Simulation summary

| Crystal | Symmetry | Functional | Modulus of rigidity [GPa] | Young's modulus [GPa] |
|---|---|---|---|---|
| LiGe3SbTe5 | R3m | DFT (r2SCAN) | 14 | 38 |
| HgMg<sub>2</sub>Te<sub>3</sub> | Cc | DFT (r2SCAN) | 14 | 36 |
| O<sub>6</sub>Sr<sub>2</sub>TaV | I4/m | r2SCAN+U | 97 | 246 |
| Li<sub>2</sub>O<sub>6</sub>TeZr | R3 | DFT (r2SCAN) | 97 | 235 |